Within DFT (r2SCAN), a Ga atom (neighbours O at 1.79, 1.82, 1.94 and 2.06 Å; nearest metal Ga at 2.90 Å; 2.28 Å from the defect) at an O vacancy (charge +2; the missing O was bonded to 2 Ga and 1 Zn; nearest metals Zn at 1.6 Å, Ga at 2.3 Å, Ga at 2.3 Å, Ga at 2.6 Å and Ga at 3.2 Å) in non-crystalline InGaZnO₄ (remark: not checked against measurements; a learned potential made the glass; without the cell's charged background, about 0.2 eV higher per unit of positive charge; with the core hole its sign may differ) is found to have a ΔEB(Ga 1s, initial state) with respect to the pristine-film Ga average of 0.91 eV and an initial-state ΔBE(Ga 1s) vs. the same atom without the defect of 0.98 eV.